Simulation summary

Task: estimate the EAM (force field) result for Fe3Au8 (C2/m) (remark: without LO-TO splitting).
Answer: highest phonon wavenumber at q = 0 (without LO–TO splitting) 179 cm-1

Q: What does DFT-PBEsol give for Na2CdSnSe4 (I-4)?
A: The electron effective mass is 0.21 m₀.

Task: estimate the r2SCAN+SOC result for MgAgZn2Te4 (Ama2).
Answer: DOS within ~0.4 eV of E_F 0.368 states/eV per atom

Q: What does MACE-MPA-0 (machine-learned potential) give for Al3W3Mo2 (Cmm2)?
A: The lowest zone-center optical phonon frequency (negative if imaginary) is -82.58 cm-1.

Q: What does hybrid DFT (HSE06) give for CdAg4As2 (R-3m)?
A: The DOS within ~0.2 eV of E_F is 0.087 states/eV per atom.

Q: What does RPA@r2SCAN give for YCu2Al3 (P6/mmm) (remark: doubtful: it includes the strain energy of another functional's geometry)?
A: The ΔH_f is -0.46 eV/atom.

Task: estimate the SevenNet-l3i5 (machine-learned potential) result for AuAg4 (Immm).
Answer: V/N 18.1 Å³ per atom

Q: What does PET-MAD-S 1.6 (machine-learned potential) give for RuIn2 (P4/mmm)?
A: The bulk modulus is 109 GPa.

Task: estimate the GW (G₀W₀@PBEsol) result for Ga2AlPAs2 (Imm2) (-3% biaxial strain in the (010) plane).
Answer: calculated minimum direct energy gap 1.693 eV

Experiment gives SnSe2 (P-3m1) a band gap of 1.0 eV.
Task: estimate the HSE06+D3(BJ) result for tin(IV) selenide (R-3m).
Answer: calculated E_gap 0.98 eV

Q: What does DFT-PBEsol give for InTlF6 (R-3)?
A: The C33 is 53.06 GPa, the C44 is 31.38 GPa, the ν_VRH is 0.138, the polycrystalline longitudinal sound velocity is 2.571 km s⁻¹, the S-wave velocity of the polycrystalline material is 1.667 km s⁻¹ and the Θ_D (elastic) is 217.8 K.

Task: estimate the hybrid DFT (HSE06) result for RbKSc2P2O (I4mm).
Answer: calculated E_gap 0.70 eV